crystal & space group & case & method & remark & result \\
\hline
SiO2 on Si0.75Ge0.25(110) strained to Si & - & Si atom (bonded to 2 O at 1.61 to 1.62 Å, 1 Si at 2.31 Å and 1 Ge at 2.38 Å; bonded to the added O; 0.9 Å into the Si0.75Ge0.25 from the interface) at interstitial O (charge 0; 0.3 Å into the Si0.75Ge0.25 from the interface) in a stack & PBEsol ΔSCF on HSE06 geometries & atoms' shifts narrowly missed their lab check; one small model of the interface; the frozen core made Si's shifts 12% too large in test molecules & Si 2p core-level shift relative to the same atom in the defect-free structure 0.54 eV; initial-state component of the Si 2p CLS vs. the same atom in the defect-free cell 0.15 eV; Si 2p ΔBE, final-state part (with defect minus without, same atom) 0.39 eV \\
the gas-phase dissociative electron attachment e⁻ + SiMe3(O2CH) → SiMe2(O2CH) + CH3⁻ & - & - & B2GP-PLYP-D3(BJ)//ωB97X-D3(BJ) & not checked against measurements & thermochemical threshold at 0 K 3.96 eV \\
gas-phase dissociative electron attachment e⁻ + SiMe(NHMe) → SiMe⁻ + NHMe & - & - & CCSD(T)//ωB97X-D3(BJ) & not checked against measurements & thermochemical threshold at 0 K 3.48 eV \\
bare (0001)-oriented slab of hexagonal La$_{2}$O$_{3}$ & - & C atom (in C2H6N; bonded to 3 H and N, and to La of the surface; C-N 1.47 Å, C-surface La 3.06 Å) of the adsorbed product of the step Hf(NMe2)4 → Hf(NMe2)3* + NMe2*, adsorbate coverage of 0.83 per nm² & r2SCAN on r2SCAN+rVV10 geometries & the product may have lower forms; a little less sure, as it converged slowly & Bader charge of C with the core hole (hole charge included) -0.79 e; adsorbate Bader electron gain in the core-hole state (overstates charge transfer) 0.14 \\
cubic Al (aluminum) & Fm$\bar{3}$m & (111) cleavage with Zn replacing Al atoms at the fracture plane, 1 Zn per 4 primitive in-plane unit cells (planar density 3.63 × 10¹⁴ cm⁻²), electrically neutral cell, fracture plane between layers initially 2.30 Å apart & r2SCAN & - & traction at a rigid opening displacement of 0.25 Å 10.8 GPa; traction at a rigid opening displacement of 0.45 Å 13.2 GPa; traction at a rigid opening displacement of 0.49 Å 13.2 GPa; traction at a rigid opening displacement of 0.65 Å 12.5 GPa; traction at a rigid opening displacement of 0.9 Å 10.1 GPa; traction at a rigid opening displacement of 1.4 Å 5.72 GPa \\
an O vacancy with added N near the interface of amorphous Al2O3 on amorphous InGaZnO4 & - & 1.2 Å into the amorphous Al2O3 from interface 1 & r2SCAN & one site in one model; one charge is only metastable; the glass itself may hold the carrier; includes a wider rearrangement of the stack; an unsure charge correction; the same calculation in HSE06 missed its lab check & (+4/+3) charge transition level above the VBM of amorphous InGaZnO$_{4}$ 0.26 eV; (+4/+2) charge transition level above the VBM of amorphous InGaZnO$_{4}$ 0.30 eV \\
clean copper (100) surface & - & ordered monolayer of the phosphonic acid C18H39O3P (R-PO(OH)2 → RPO3* + H2, R = octadecyl) & r2SCAN+rVV10 on rev-vdW-DF2 geometries & this kind of calculation missed its lab check & most stable coverage by energy per molecule (among 3.94, 4.51 and 5.26) 3.94 molecules/nm² \\
a-SiO$_{2}$ & - & reaction Si-O + HF → Si-F + H-O of one molecule with one Si-O bond, lowest of all such bonds tested & r2SCAN+rVV10 & barely checked against measurements; a learned potential made the glass; probably about 0.2 eV too low, to judge by coupled cluster on molecules & reaction barrier measured from the free molecule and the empty glass 0.44 eV \\